DFT results

Within r2SCAN+rVV10, the reaction Si-H* + HfI4 → Si-I* + HfHI3 on Si(100)-(2×1):H with one H per dimer atom (simulation cell cross-section 1.18 nm²) (remark: this method missed its lab check on barriers) is found to have an E_a from the adsorbed state of 1.01 eV and an E_TS − E(separated reactants) of 0.56 eV.
Within HSE06-D3(BJ)//r2SCAN+rVV10, the reaction MoOCl4 → MoOCl3* + Cl* (opening one of the surface's Si-O bonds) on amorphous SiO2 with 4.1 Si-CH3 per nm² (1.45 nm² cell) (remark: r2SCAN+rVV10 missed its lab check on barriers; a higher saddle may lie on the way; may include the release of crowding strain; one patch of a glass that a learned potential made; the slab may have a lower form) is found to have an E_a from the adsorbed state of 1.48 eV and an E_TS − E(separated reactants) of 0.66 eV.
The reaction N-H* + Hf(OMe)4 → N-Hf(OMe)3* + MeOH (first ligand exchange) on β-Si3N4(0001) substrate with reactive-site densities of 6.0 NH2/nm² and 6.0 NH/nm² (periodic surface cell, 1.50 nm²) was studied in RPBE//r2SCAN+rVV10 (remark: r2SCAN+rVV10 missed its lab check on barriers), where its activation barrier from the adsorbed state equals 1.05 eV, its saddle-point energy relative to the separated reactants equals 1.17 eV, its reverse barrier from the adsorbed products equals 0.49 eV and its E_a,overall incl. desorption (largest energy increase from any state to a later one) equals 1.17 eV.